Simulation summary

reduced-density amorphous InGaZnO4 (ρ = 4.75 g cm⁻³), O atom (bonded to 1 Ga and 2 Zn at 1.84 to 1.94 Å), pristine, quenched model 1 / HSE06 on r2SCAN geometries (remark: such values missed their lab check; a learned potential made the glass) / quadrupole coupling C_Q of ¹⁷O: 5.31 MHz
Cu_2 cluster on the bare TiN(111) surface with Ti as the outermost layer, lowest-energy structure found, unreacted with the surface / r2SCAN+rVV10 (remark: this method missed its lab check; the program warned about an electronic state; the slab's magnetism may be an artefact) / binding energy per atom against isolated adatoms (positive if bound): 0.14 eV / energy to detach one atom as an isolated adatom: 0.28 eV / energy per atom relative to the bulk metal: 0.18 eV / binding energy per atom against free atoms (positive if bound): 3.96 eV
gas-phase reaction ZnH2 + H2S → ZnH(SH) + H2 / ωB97M(2)//PBE0-D3(BJ) (remark: not checked against measurements) / reaction enthalpy at 298 K: -82.5 kJ/mol
cleavage of the Si–N bond of the silicon nitride cluster model Si(NHSiH3)2(OH)-NHSiH3 by NH3 in aqueous solution, with 3 extra explicit water molecules and 1 M etchant, via an associative route / PBE0-D3(BJ)/SMD//B3LYP-D4 (remark: this method missed its lab check) / Gibbs energy of the reactant complex relative to the separated reactants (25 °C): 16.7 kJ/mol / Gibbs energy of the first transition state relative to the separated reactants (Si-N forms, 25 °C): 91.1 kJ/mol / Gibbs energy of the intermediate relative to the separated reactants (adduct, 25 °C): 79.7 kJ/mol / Gibbs energy of the product complex relative to the separated reactants (25 °C): 30.7 kJ/mol